N$_2$O* dissociation to NO* + N* on CH$_2$CHCHCH$_2$/Mo(110) with 1.8 CH$_2$CHCHCH$_2$ species/nm², in-plane cell area 1.12 nm²
functional: optB88-vdW//rev-vdW-DF2
remark: the same calculation in rev-vdW-DF2 missed its lab check on clean surfaces' barriers; the layer has a lower arrangement that the search missed; the layer rearranges into a higher form than its reference, and a lower one may exist; the clean surface's value is doubtful
TS energy shift, covered minus clean surface, gas-referenced: -0.10 eV